Calculated properties

compound	symmetry	case	functional	remark	result
MoRu₇	P6̄m2	-	PET-MAD-S 1.6 (machine-learned potential)	without LO-TO splitting	top zone-centre optical mode 234 cm^-1
Cs₃TaO₄	I4̄2m	(100) slab, film thickness 9.2 Å	hybrid DFT (HSE06)	-	calculated band gap 3.55 eV
MgScRhZn	F4̄3m	(110) slab, film thickness 11.3 Å	hybrid DFT (HSE06)	-	E_vac − E_F 3.88 eV
NdOBr	P4/nmm	-	hybrid DFT (HSE06)	-	total magnetic moment per atom 1.00 μB/atom
InAl₃N₂P₂	P3m1	(112̄0) slab, film thickness 5.3 Å	hybrid DFT (HSE06)	-	calculated E_g^dir 1.919 eV
LiAlPb2O6	R3	Hg substituting for Li, 1 in 4	DFT (r2SCAN)	-	lattice parameter along the a axis 5.379 Å; c 14.43 Å; average distance from the impurity site to the 3 nearest atoms 2.193 Å; relative variation of the volume per atom 5.244 %
BaSr2O	Fd-3m	La substituting for Sr, 1 in 16	DFT (r2SCAN)	-	lattice parameter along the a axis 11.16 Å; average distance from the impurity site to the 2 nearest atoms 2.262 Å; relative variation of the volume per atom 0.708 %
PdNi5	P-6m2	(11-20) surface, 5.1 Å film	N12	-	total magnetic moment per atom 0.58 μB/atom